Simulation summary

EuWF6 (C2/m); r2SCAN+U; slowest spin-wave velocity vsw: 0.48 km s⁻¹
C12H9ClMnN8 (P-1); DFT-r2SCAN; slowest spin-wave velocity vsw: 0.42 km s⁻¹